DFT results

| formula | system | theory | remark | result |
|---|---|---|---|---|
| clean C54-TiSi₂(001) | surface Ti atom (bonded to 8 Si, and to Cl of the adsorbate; level with the adsorbate-free surface's top heavy atom; one of 2 alike) beside reacted SiMe2Cl2 (split into C2H6ClSi (on Si and Ti) and Cl (on Ti)), adsorbed at an areal density of 0.64/nm² | r²SCAN ΔSCF on r²SCAN+rVV10 geometries | its lab check passed, but had no case like this; the thin slab distorts; the surface is metastable, as it has a lower form; other products may be lower | core-level Ti 2p3/2 binding-energy shift (relative to the substrate's own line) 0.63 eV; initial-state part of the Ti 2p3/2 shift (relative to the substrate's own line) 1.05 eV; final-state (screening) part of the Ti 2p3/2 shift (relative to the substrate's own line) -0.42 eV |
| TiO₂(101) (anatase, clean surface) | Ti atom (in C9H21O3Ti; bonded to 3 O, and to 2 O of the surface) of the adsorbed product of the step Ti(OiPr)4 → Ti(OiPr)3* + OiPr*, adsorbed at an areal density of 0.86/nm² | PBEsol ΔSCF on r²SCAN+rVV10 geometries | not checked against measurements; the product may have lower forms; less sure for a transition metal in a compound | core-level Ti 2p3/2 binding-energy shift (relative to Ti bonded to 4 O in gaseous Ti(OiPr)4) 0.94 eV |
| hydroxylated m-HfO₂(1̄11) slab with 2.3 singly coordinated and 2.3 bridge-bonded OH groups per nm² of surface | Ti atom (in C6H15O3Ti; bonded to 3 O, and to 2 O of the surface) of the adsorbed product of the step O-Ti(OiPr)3* + H2O → O-Ti(OH)(OiPr)2* + iPrOH (earlier: Ti(OiPr)4 binds at O-H and loses OiPr as iPrOH), adsorbed at an areal density of 0.76/nm² | r²SCAN ΔSCF on r²SCAN+rVV10 geometries | not checked against measurements; the product may have lower forms; less sure for a transition metal in a compound | core-level Ti 2p3/2 binding-energy shift (relative to Ti bonded to 4 O in gaseous Ti(OiPr)4) 0.22 eV; initial-state part of the Ti 2p3/2 shift (relative to Ti bonded to 4 O in gaseous Ti(OiPr)4) 1.24 eV; final-state (screening) part of the Ti 2p3/2 shift (relative to Ti bonded to 4 O in gaseous Ti(OiPr)4) -1.02 eV |